Within r2SCAN+rVV10, a Ge dangling bond (backed by three Ge) near the interface of GeO2 on Ge(001) (1.5 Å into the Ge from interface 2, total charge 0, reaction: Ge-H + HF → Ge-F + H2) (remark: one path at one site in one model; the reactants have a lower arrangement; not checked against measurements) is found to have an energy of the initial state relative to the neutral passivated site alone and HF in the gas of -0.30 eV.